[DFT (r2SCAN)] rhodium metal (space group Fm3̄m), free-standing 2.28 nm thick (100) film, at 300 K, for charge transport in the [011] direction in a slab of 12 atomic planes (remark: not checked against measurements): width-normalised Sharvin conductance GSh/W = 52.9 G₀/nm, ballistic conductance per unit area = 1.79 ×10¹⁵ S/m², per-area ballistic conductance ratio (G/A)/(G/A)_bulk = 0.776, ratio of electrical conductivity to that of the bulk for a common constant relaxation time = 0.605
[DFT (r2SCAN)] cobalt disilicide (space group Fm3̄m), free-standing 3.07 nm thick (111) film, 30-atomic-layer slab, both surfaces Si-terminated, unrelaxed spacing of 0.77 Å to the subsurface Co layer, ordered F adlayer (8.2 atoms/nm²) on the top surface, T = 300 K, transport along [101̄] (remark: not checked against measurements): width-normalised Sharvin conductance GSh/W = 27.8 G₀/nm, ballistic conductance per unit area = 0.703 ×10¹⁵ S/m², per-area ballistic conductance ratio (G/A)/(G/A)_bulk = 0.880, ratio of electrical conductivity to that of the bulk for a common constant relaxation time = 0.721, ballistic conductance ratio G/G_clean (same crystallographic direction) = 0.929
[PBEsol on rescaled r²SCAN geometries] gold (space group Fm3̄m), free-standing 0.62 nm thick (100) film, at 300 K, for charge transport in the [011] direction in a slab of 3 atomic planes (remark: not checked against measurements): width-normalised Sharvin conductance GSh/W = 7.86 G₀/nm, ballistic conductance per unit area = 0.994 ×10¹⁵ S/m², per-area ballistic conductance ratio (G/A)/(G/A)_bulk = 1.08, ratio of electrical conductivity to that of the bulk for a common constant relaxation time = 1.10
[PBEsol on rescaled r²SCAN geometries] Ir (space group Fm-3m), free-standing 1.78 nm thick (111) film, 8 atomic layers, with 7.8 F atoms/nm² adsorbed in an ordered layer on the top face, 300 K, current along [1-21] (remark: not checked against measurements): width-normalised Sharvin conductance GSh/W = 33.7 G₀/nm, ballistic conductance per unit area = 1.48 ×10¹⁵ S/m², per-area ballistic conductance ratio (G/A)/(G/A)_bulk = 0.729, ratio of electrical conductivity to that of the bulk for a common constant relaxation time = 0.566, ballistic conductance ratio G/G_clean (same crystallographic direction) = 0.881